Relaxed structures from a DFT study of Fe on B's site at the As core of the 90° Shockley partial in BAs (F-43m)

They can include metastable forms and reference structures, such as a clean host or a free molecule. Learned potentials proposed many of the starting structures, and made any amorphous part.

The defect in the dipole's cell (As288B287Fe, charge -3, net moment 2 μB), relaxed in r2SCAN:
576
Lattice="16.5858 -16.6472 0.0114 18.557 16.6472 -0.0169 0 0 13.5337" pbc="T T T"
As 17.325 -14.206 0.028
B 19.236 -13.494 0.025
As 13.272 -11.454 0.012
As 19.151 -11.422 0.016
B 15.228 -10.744 0.017
B 21.068 -10.7 0.009
As 9.279 -8.68 0.01
As 15.202 -8.66 0.012
As 21.045 -8.646 0.006
B 17.162 -7.966 0.011
As 17.189 -5.888 0.011
B 24.945 -5.258 0.011
B 7.257 -5.167 0.006
B 13.267 -5.176 0.007
B 19.155 -5.196 0.007
As 24.996 -3.21 0.025
As 7.19 -3.076 0.002
As 13.348 -3.09 0.009
As 19.249 -3.123 0.008
B 3.215 -2.427 0.027
B 15.364 -2.418 0.01
B 21.221 -2.434 -0.001
As 32.327 -0.384 -0.003
As 15.583 -0.344 0.025
B 17.572 0.346 0.012
As 29.951 2.346 -0.003
As 17.798 2.419 0.01
As 6.488 2.489 0.006
As 12.063 2.549 0.021
B 19.787 3.114 0.009
B 31.903 3.109 0.007
B 14 3.171 0.006
As 14.078 5.22 0.001
As 19.891 5.191 0.005
As 25.829 5.157 0.004
B 27.83 5.846 -0.006
B 16.022 5.896 0.003
B 21.873 5.879 0.005
As 16.056 7.955 0.001
As 21.905 7.964 0.002
B 12.197 8.629 -0.01
B 17.996 8.657 0.001
B 23.873 8.663 0.001
As 12.192 10.664 -0.007
As 17.978 10.727 0.001
As 23.857 10.756 -0.002
B 14.114 11.361 -0.009
B 19.915 11.432 0.001
As 19.839 13.508 0.006
B 15.945 14.172 -0.004
B 26.938 -2.634 0.091
As 2.994 -0.336 0.076
B 1.002 0.353 0.051
B 6.739 0.395 0.079
B 11.603 0.566 0.296
As 27.203 -0.641 0.398
B 9.95 0.563 0.991
As 9.325 2.539 1.523
B 10.282 -5.123 1.647
As 10.307 -3.006 1.588
As 29.463 -0.569 1.608
B 7.361 5.968 1.639
As 14.39 -14.224 1.709
B 16.32 -13.507 1.715
As 16.229 -11.433 1.707
As 22.038 -11.396 1.691
B 12.246 -10.79 1.703
B 18.167 -10.733 1.706
As 12.234 -8.676 1.695
As 18.138 -8.66 1.702
As 23.934 -8.649 1.673
B 8.289 -7.959 1.702
B 14.21 -7.972 1.704
B 20.08 -7.96 1.698
B 25.877 -8.007 1.687
As 25.883 -5.98 1.694
As 14.234 -5.877 1.705
As 20.105 -5.894 1.698
As 8.291 -5.836 1.693
B 27.827 -5.365 1.722
B 16.219 -5.195 1.704
B 22.053 -5.212 1.692
As 27.837 -3.356 1.749
As 4.243 -3.1 1.719
As 16.307 -3.115 1.708
As 22.13 -3.144 1.697
B 29.722 -2.599 1.697
B 24.079 -2.483 1.706
B 6.199 -2.363 1.73
B 12.391 -2.355 1.682
B 18.299 -2.427 1.702
As 18.492 -0.352 1.709
As 24.224 -0.394 1.695
B 20.492 0.338 1.695
B 33.219 0.335 1.698
B 14.697 0.359 1.725
As 26.72 2.31 1.7
As 14.901 2.433 1.699
As 20.744 2.41 1.699
As 3.635 2.455 1.71
B 28.851 2.962 1.688
B 16.864 3.12 1.701
B 22.776 3.082 1.697
B 5.513 3.195 1.689
B 11.177 3.303 1.681
As 28.819 5.107 1.685
As 16.967 5.191 1.695
As 22.854 5.174 1.697
As 11.204 5.306 1.685
B 13.144 5.927 1.688
B 18.928 5.889 1.695
B 24.851 5.861 1.701
As 13.163 7.962 1.687
As 18.967 7.965 1.693
As 24.871 7.969 1.696
B 15.094 8.647 1.693
B 20.924 8.665 1.693
As 15.077 10.701 1.693
As 20.91 10.748 1.694
B 16.996 11.415 1.692
B 22.863 11.461 1.693
As 16.919 13.484 1.691
B 18.829 14.199 1.695
As 18.608 16.29 1.705
As 12.731 -0.286 1.766
B 26.189 0.275 1.829
B 3.962 0.377 1.778
As 6.031 -0.264 1.872
As 9.847 -0.238 3.028
B 8.347 3.276 3.246
B 9.407 -2.298 3.289
As 8.329 5.297 3.308
As 17.318 -14.208 3.409
B 19.231 -13.494 3.409
As 13.273 -11.458 3.394
As 19.146 -11.427 3.398
B 15.228 -10.749 3.397
B 21.067 -10.721 3.39
As 9.278 -8.685 3.39
As 15.201 -8.665 3.394
As 21.039 -8.663 3.387
B 11.248 -7.956 3.382
B 17.16 -7.971 3.393
B 22.97 -7.978 3.372
As 17.186 -5.894 3.393
As 22.98 -5.936 3.381
As 11.259 -5.836 3.366
B 24.92 -5.306 3.378
B 13.255 -5.162 3.397
B 19.148 -5.201 3.391
B 7.309 -5.106 3.395
As 24.949 -3.278 3.386
As 30.646 -3.219 3.408
As 13.315 -3.067 3.406
As 19.237 -3.128 3.392
As 7.298 -2.971 3.392
B 26.865 -2.616 3.406
B 3.194 -2.43 3.403
B 15.347 -2.411 3.405
B 21.202 -2.442 3.391
As 21.389 -0.366 3.405
As 32.28 -0.385 3.373
As 2.958 -0.34 3.424
As 15.554 -0.338 3.442
B 17.558 0.347 3.415
B 23.362 0.293 3.414
B 30.27 0.281 3.361
B 0.972 0.352 3.409
B 11.791 0.392 3.442
As 17.797 2.42 3.394
As 23.719 2.36 3.413
As 29.957 2.361 3.369
As 12.026 2.477 3.369
As 6.466 2.557 3.394
B 25.811 3.013 3.416
B 13.978 3.133 3.387
B 19.786 3.115 3.388
B 31.911 3.106 3.377
As 25.836 5.132 3.402
As 14.066 5.196 3.379
As 19.892 5.194 3.386
B 27.834 5.836 3.383
B 16.015 5.882 3.385
B 21.876 5.884 3.384
B 10.251 5.962 3.369
As 16.051 7.947 3.382
As 10.255 7.984 3.377
As 21.912 7.976 3.383
B 12.204 8.616 3.387
B 17.991 8.652 3.384
B 23.887 8.687 3.382
As 12.199 10.641 3.394
As 17.973 10.725 3.383
As 23.884 10.793 3.381
B 14.109 11.372 3.392
B 19.908 11.43 3.384
As 19.827 13.505 3.384
B 15.942 14.176 3.385
As 26.583 -0.6 3.565
B 6.923 0.562 3.695
B 8.568 0.556 4.401
As 9.187 2.52 4.924
As 10.295 -3.007 5.04
B 7.368 5.952 5.025
As 14.374 -14.227 5.099
B 16.311 -13.515 5.1
As 16.223 -11.439 5.093
As 22.034 -11.39 5.089
B 12.272 -10.758 5.085
B 18.162 -10.739 5.091
As 12.249 -8.661 5.076
As 18.131 -8.667 5.086
As 23.935 -8.656 5.059
B 8.288 -7.967 5.083
B 14.218 -7.964 5.084
B 20.072 -7.972 5.081
B 25.875 -7.995 5.074
As 25.873 -5.967 5.078
As 14.241 -5.877 5.083
As 20.092 -5.909 5.082
As 8.291 -5.844 5.082
B 27.813 -5.325 5.081
B 16.222 -5.196 5.085
B 22.035 -5.236 5.076
B 10.276 -5.126 5.064
As 27.794 -3.293 5.082
As 22.1 -3.18 5.081
As 4.221 -3.116 5.085
As 16.312 -3.119 5.088
B 24.041 -2.573 5.081
B 29.653 -2.515 5.084
B 6.157 -2.366 5.082
B 12.343 -2.351 5.12
B 18.299 -2.427 5.086
As 24.296 -0.546 5.084
As 18.493 -0.352 5.094
As 29.438 -0.425 5.085
B 20.464 0.343 5.086
B 27.514 0.295 5.081
B 33.183 0.334 5.093
B 3.841 0.371 5.125
B 14.583 0.365 5.149
As 26.969 2.338 5.079
As 14.886 2.433 5.09
As 20.728 2.415 5.083
As 3.63 2.46 5.09
B 16.859 3.114 5.084
B 22.745 3.096 5.08
B 28.939 3.072 5.078
B 5.515 3.213 5.09
B 11.127 3.172 5.056
As 11.176 5.229 5.057
As 16.964 5.189 5.079
As 22.844 5.18 5.078
As 28.869 5.163 5.073
B 13.126 5.882 5.071
B 18.927 5.885 5.078
B 24.842 5.864 5.075
As 13.156 7.924 5.069
As 18.965 7.961 5.075
As 24.868 7.97 5.072
B 15.09 8.629 5.074
B 20.921 8.66 5.075
As 15.079 10.686 5.073
As 20.904 10.741 5.073
B 16.995 11.414 5.075
B 22.854 11.452 5.071
As 16.924 13.489 5.077
B 18.835 14.199 5.08
As 18.607 16.29 5.091
As 5.795 -0.285 5.173
As 12.501 -0.262 5.242
As 8.674 -0.267 6.405
As 26.579 -0.599 6.595
As 11.273 -5.858 6.749
B 9.136 -2.328 6.663
As 23.719 2.36 6.749
B 25.81 3.013 6.741
B 8.343 3.256 6.658
As 25.835 5.133 6.748
As 8.32 5.282 6.713
B 10.249 5.943 6.745
As 10.253 7.972 6.749
As 12.198 10.638 6.746
As 17.319 -14.209 6.795
B 19.231 -13.498 6.792
As 13.272 -11.456 6.784
As 19.147 -11.428 6.783
B 15.227 -10.747 6.786
B 21.063 -10.708 6.776
As 9.279 -8.684 6.777
As 15.2 -8.662 6.78
As 21.037 -8.657 6.773
B 11.254 -7.967 6.765
B 17.16 -7.969 6.78
B 22.97 -7.976 6.755
As 17.184 -5.892 6.78
As 22.98 -5.934 6.765
B 24.92 -5.305 6.777
B 7.257 -5.166 6.772
B 13.267 -5.177 6.775
B 19.147 -5.202 6.777
As 24.949 -3.278 6.775
As 30.644 -3.22 6.761
As 7.19 -3.076 6.768
As 13.348 -3.091 6.777
As 19.234 -3.128 6.781
B 26.865 -2.614 6.757
B 3.213 -2.426 6.792
B 15.365 -2.419 6.78
B 21.199 -2.442 6.774
As 21.385 -0.366 6.768
As 32.276 -0.386 6.807
As 2.986 -0.337 6.837
As 15.583 -0.345 6.796
B 17.571 0.345 6.786
B 23.359 0.292 6.753
B 30.268 0.282 6.81
B 0.986 0.352 6.812
B 6.741 0.394 6.844
As 17.796 2.418 6.779
As 29.957 2.362 6.79
As 6.488 2.488 6.772
As 12.063 2.548 6.789
B 19.784 3.113 6.778
B 31.911 3.108 6.782
B 14.001 3.169 6.774
As 14.079 5.217 6.77
As 19.89 5.19 6.772
B 27.833 5.836 6.762
B 16.022 5.895 6.769
B 21.871 5.878 6.771
As 16.056 7.954 6.767
As 21.904 7.964 6.767
B 12.202 8.61 6.751
B 17.995 8.657 6.767
B 23.871 8.668 6.763
As 17.978 10.729 6.767
As 23.856 10.759 6.762
B 14.108 11.369 6.753
B 19.914 11.434 6.767
As 19.837 13.509 6.771
B 15.939 14.175 6.766
B 11.604 0.566 7.064
B 9.951 0.563 7.758
B 26.189 0.275 8.334
As 9.325 2.539 8.29
As 23.934 -8.649 8.441
B 27.827 -5.364 8.439
B 10.282 -5.123 8.413
As 27.837 -3.355 8.415
As 10.307 -3.006 8.355
B 12.391 -2.355 8.45
B 11.177 3.303 8.448
B 7.361 5.968 8.407
As 24.871 7.969 8.448
As 14.39 -14.224 8.487
B 16.32 -13.507 8.485
As 16.229 -11.433 8.477
As 22.038 -11.396 8.459
B 12.246 -10.79 8.474
B 18.167 -10.733 8.474
As 12.234 -8.676 8.465
As 18.138 -8.66 8.47
B 8.289 -7.959 8.467
B 14.21 -7.972 8.473
B 20.081 -7.96 8.466
B 25.877 -8.007 8.457
As 25.883 -5.98 8.459
As 14.234 -5.877 8.473
As 20.105 -5.895 8.468
As 8.291 -5.836 8.458
B 16.219 -5.195 8.474
B 22.053 -5.212 8.46
As 4.243 -3.1 8.484
As 16.307 -3.115 8.48
As 22.129 -3.144 8.465
B 29.721 -2.6 8.471
B 24.079 -2.483 8.456
B 6.199 -2.363 8.495
B 18.299 -2.427 8.478
As 18.492 -0.352 8.489
As 24.224 -0.394 8.47
As 12.731 -0.286 8.534
B 20.491 0.338 8.484
B 33.219 0.335 8.481
B 3.962 0.377 8.54
B 14.697 0.359 8.496
As 26.72 2.31 8.458
As 14.901 2.433 8.469
As 20.744 2.41 8.468
As 3.635 2.455 8.476
B 28.851 2.962 8.469
B 16.864 3.12 8.47
B 22.776 3.083 8.465
B 5.513 3.195 8.455
As 28.819 5.107 8.462
As 16.967 5.191 8.462
As 22.854 5.174 8.459
As 11.204 5.306 8.454
B 13.144 5.927 8.457
B 18.928 5.889 8.462
B 24.851 5.861 8.45
As 13.163 7.962 8.455
As 18.967 7.965 8.459
B 15.094 8.647 8.455
B 20.924 8.665 8.459
As 15.077 10.701 8.454
As 20.91 10.748 8.46
B 16.996 11.415 8.457
B 22.863 11.461 8.458
As 16.919 13.484 8.459
B 18.829 14.199 8.46
As 18.608 16.29 8.47
As 29.464 -0.57 8.564
As 6.031 -0.264 8.636
As 27.203 -0.638 9.766
As 9.846 -0.238 9.795
B 8.347 3.278 10.013
B 11.248 -7.951 10.15
B 22.982 -7.961 10.139
As 23.002 -5.911 10.147
As 11.259 -5.834 10.133
B 24.946 -5.26 10.144
As 24.995 -3.211 10.137
B 26.937 -2.633 10.073
B 9.406 -2.298 10.056
As 12.026 2.478 10.137
As 14.066 5.2 10.148
As 25.829 5.156 10.146
As 8.33 5.299 10.076
B 21.878 5.885 10.15
B 10.251 5.967 10.138
As 16.05 7.948 10.148
As 10.255 7.99 10.145
As 21.913 7.975 10.148
B 12.199 8.635 10.147
B 23.889 8.681 10.145
As 12.193 10.668 10.147
As 17.974 10.723 10.149
As 23.885 10.79 10.145
B 19.909 11.429 10.15
As 17.324 -14.205 10.177
B 19.236 -13.49 10.176
As 13.272 -11.457 10.166
As 19.151 -11.422 10.165
B 15.228 -10.747 10.166
B 21.072 -10.713 10.157
As 9.278 -8.68 10.157
As 15.203 -8.663 10.163
As 21.048 -8.652 10.155
B 17.163 -7.968 10.161
As 17.192 -5.89 10.162
B 13.255 -5.16 10.165
B 19.156 -5.196 10.161
B 7.309 -5.107 10.161
As 30.654 -3.239 10.174
As 13.315 -3.066 10.174
As 19.252 -3.123 10.165
As 7.298 -2.971 10.158
B 3.196 -2.431 10.168
B 15.346 -2.41 10.174
B 21.223 -2.433 10.165
As 21.434 -0.361 10.18
As 32.33 -0.383 10.183
As 2.966 -0.339 10.186
As 15.555 -0.337 10.213
B 17.558 0.348 10.189
B 23.438 0.302 10.214
B 30.362 0.265 10.193
B 0.988 0.354 10.169
B 11.79 0.392 10.209
As 29.951 2.346 10.162
As 17.798 2.421 10.163
As 23.735 2.379 10.175
As 6.466 2.558 10.161
B 13.977 3.135 10.156
B 19.788 3.116 10.157
B 25.796 3.066 10.176
B 31.903 3.107 10.152
As 19.894 5.194 10.153
B 27.83 5.846 10.151
B 16.014 5.884 10.152
B 17.991 8.651 10.15
B 14.116 11.363 10.154
As 19.828 13.504 10.15
B 15.948 14.173 10.155
B 6.923 0.563 10.461
B 8.568 0.557 11.168
As 9.186 2.521 11.691
As 12.251 -8.655 11.843
As 23.941 -8.645 11.826
B 20.084 -7.958 11.848
B 25.877 -7.977 11.841
As 14.243 -5.873 11.85
As 20.113 -5.892 11.849
As 25.883 -5.942 11.845
As 8.29 -5.843 11.849
B 27.817 -5.293 11.848
B 22.064 -5.206 11.843
B 10.276 -5.125 11.831
As 27.814 -3.254 11.849
As 22.163 -3.142 11.848
As 10.294 -3.006 11.807
B 24.122 -2.476 11.848
B 6.157 -2.367 11.849
As 24.495 -0.439 11.85
As 20.737 2.417 11.85
As 26.885 2.404 11.845
B 22.752 3.102 11.847
B 28.89 3.076 11.845
B 11.127 3.174 11.823
As 11.176 5.232 11.824
As 16.965 5.191 11.846
As 22.847 5.184 11.844
As 28.867 5.165 11.84
B 13.123 5.893 11.837
B 18.928 5.885 11.845
B 24.843 5.868 11.842
B 7.371 5.96 11.792
As 13.151 7.941 11.836
As 18.966 7.961 11.842
As 24.868 7.971 11.839
B 15.091 8.628 11.84
B 20.923 8.659 11.842
As 15.08 10.679 11.84
As 20.905 10.74 11.84
B 16.997 11.41 11.842
B 22.856 11.448 11.838
As 16.929 13.482 11.844
B 18.841 14.198 11.847
As 14.385 -14.227 11.866
B 16.317 -13.509 11.867
As 16.229 -11.434 11.86
As 22.037 -11.385 11.856
B 12.268 -10.748 11.852
B 18.167 -10.732 11.857
As 18.14 -8.658 11.853
B 8.287 -7.964 11.85
B 14.22 -7.959 11.851
B 16.225 -5.193 11.852
As 4.222 -3.118 11.852
As 16.317 -3.117 11.855
B 29.698 -2.528 11.851
B 18.306 -2.424 11.853
B 12.341 -2.35 11.887
As 29.411 -0.461 11.852
As 18.508 -0.351 11.861
As 5.796 -0.285 11.94
Fe 26.963 0.085 11.851
B 20.488 0.344 11.853
B 33.259 0.337 11.86
B 3.843 0.373 11.892
B 14.58 0.366 11.916
As 14.886 2.434 11.857
As 3.633 2.462 11.857
B 16.859 3.117 11.851
B 5.518 3.216 11.857
As 18.646 16.293 11.858
As 12.499 -0.262 12.009
As 8.673 -0.267 13.173
B 9.136 -2.328 13.431
B 8.344 3.257 13.425
B 11.254 -7.963 13.532
B 22.981 -7.959 13.522
As 11.273 -5.856 13.516
As 23.002 -5.91 13.533
As 30.653 -3.24 13.529
As 21.431 -0.36 13.526
B 23.436 0.302 13.486
B 30.36 0.265 13.513
As 23.735 2.379 13.52
B 25.796 3.066 13.515
As 8.321 5.285 13.479
B 10.249 5.947 13.511
As 10.253 7.979 13.514
